Simulation summary

Rb3Tl3CrCl8 (space group C2/m) by r²SCAN+U+rVV10 => net spin moment 0.27 μ_B/atom
KYbS2 (space group R-3m) by DFT-r2SCAN => net spin moment 0.00 μ_B/atom
skutterudite EuFe₄Sb₁₂ by DFT-r2SCAN => net spin moment 0.00 μ_B/atom; vs experimental value: saturation moment per atom 0.251 μB (filled skutterudite, 2 K, at 6 T)
tetragonal Mn₃Ni₁₂Sn (space group P4/mmm) by DFT-r2SCAN => net spin moment 1.09 μ_B/atom
CaCoZn (space group Cm) by DFT-r2SCAN => net spin moment 0.45 μ_B/atom
monoclinic Pu₂Ti₂O₇ (space group C2/m) by DFT-r2SCAN => net spin moment 0.00 μ_B/atom
cubic BaCoZn₃ (space group Pm3̄m) by DFT-r2SCAN => net spin moment 0.00 μ_B/atom
orthorhombic MoPd₆Pt (space group Amm2) by DFT-r2SCAN => net spin moment 0.04 μ_B/atom
cubic Ba₂YPdO₆ (space group Fm3̄m) by DFT-r2SCAN => net spin moment 0.10 μ_B/atom
bixbyite Ce₂O₃ by r²SCAN+U => net spin moment 0.40 μ_B/atom
monoclinic Na₂NiGaO₄ (space group P2/m) by r²SCAN+U => net spin moment 0.12 μ_B/atom
triclinic Y₁₁Ir₅O₂₈ (space group P1) by DFT-r2SCAN => net spin moment 0.05 μ_B/atom